DFT results

## Cu2CdO2 [P4_12_12, #92]
DFT-HSE06 results
formation energy from the elements: -0.68 eV per atom

## Pd2GaSi [P21]
DFT-r2SCAN results
formation energy from the elements: -0.52 eV per atom

## Y(OH)Se [P2_1/m, #11], no spin
r²SCAN+rVV10 results
formation energy from the elements: -2.21 eV per atom

## 3R-silver nickelate [R-3m, #166]
DFT-PBE results
formation energy from the elements: -0.58 eV per atom

## LiNiFeCl6 [Pnn2]
r²SCAN+U results
formation energy from the elements: -1.22 eV per atom

## AcOF [R-3m]
DFT-r2SCAN results
formation energy from the elements: -4.13 eV per atom

## Sr2LuNbO6 [Fm-3m, #225]
DFT-r2SCAN results
formation energy from the elements: -3.35 eV per atom

## K2LiLuP2 [Ibam, #72]
HSEsol results
formation energy from the elements: -0.87 eV per atom

## Ta3W2Si3C [P63/mcm]
DFT-r2SCAN results
formation energy from the elements: -0.47 eV per atom

## Li2Mo3N2S4 [Cm, #8]
r²SCAN+rVV10 results
formation energy from the elements: -0.95 eV per atom

## SrCdGe [P63/mmc]
DFT-r2SCAN results
formation energy from the elements: -0.57 eV per atom

## Ru2OsIr [Pmm2]
DFT-r2SCAN results
formation energy from the elements: -0.04 eV per atom

## RbIrF7 [R3, #146]
DFT-r2SCAN results
formation energy from the elements: -1.90 eV per atom

## La4MgZnSi4 [P4/m, #83]
r²SCAN+rVV10 results
formation energy from the elements: -0.68 eV per atom

## Mn2RuPt [Fm-3m, #225]
DFT-PBE results
formation energy from the elements: -0.11 eV per atom

## LiCuO2 [R-3m, #166]
DFT-PBEsol results
formation energy from the elements: -1.08 eV per atom

## Rb2FeTiO4 [C2]
r²SCAN+U results
formation energy from the elements: -2.17 eV per atom

## RbNi4O8 [C2/m, #12]
r²SCAN+rVV10 results
formation energy from the elements: -1.16 eV per atom

## Li3Co5O10 [C2/c, #15]
r²SCAN+U results
formation energy from the elements: -1.42 eV per atom

## NaCaHoH6 [P-6]
DFT-r2SCAN results
formation energy from the elements: -0.63 eV per atom

## MnPdO3 [R-3, #148]
r²SCAN+U results
formation energy from the elements: -1.21 eV per atom

## Li7Rh7B4 [Cmmm, #65]
DFT-PBEsol results
formation energy from the elements: -0.41 eV per atom

## Sc4Hf3Os9 [Pm-3m, #221]
DFT-r2SCAN results
formation energy from the elements: -0.47 eV per atom

## NaYSn [P63/mmc]
optB86b-vdW results
formation energy from the elements: -0.54 eV per atom